DFT results

Crystal & Case & Method & Remark & Peak cross-section of the O K-edge absorption (1st of 3 peaks) [Mb] & Peak cross-section of the O K-edge absorption (2nd of 3 peaks) [Mb] & Peak cross-section of the O K-edge absorption (3rd of 3 peaks) [Mb] \\
\hline
a-InGaZnO$_4$ (cooling rate 3 K/ps) & O atom (neighbours In at 2.06 Å (which has 6 O), In at 2.09 Å (5 O), In at 2.13 Å (6 O)), melt-quench model no. 4, without defects, 1 eV smearing, energy calibration from the experimental ZnO peak position & r2SCAN with half a core hole & not checked against measurements; a learned potential made the glass & 0.93 & 1.03 & 0.57 \\